formula	symmetry	case	method	density of electronic states g(E) within roughly 0.4 eV on either side of the Fermi level [states/eV per atom]
HfZrTaSe6	-	Sb(Se) (next to 2 Ta and 1 Zr) in a sheet, 1 out of 18	r²SCAN	0.272
monoclinic Sn2Si3C4Ge	Cm, #8	P(C) (site 3 of 4), 1 out of 12	rev-vdW-DF2	0.135
CrB4	Pnnm	-	GGA-PBEsol	0.117
rhombohedral SnSiGe2	R3m, #160	neutral Ge(i), supercell of 28 atoms	GGA-PBE	0.161